First-principles data

| Crystal | Functional | Mean Fermi velocity ⟨v_F⟩ [10⁵ m/s] |
|---|---|---|
| L10 CuNi | BLYP | 2.767 |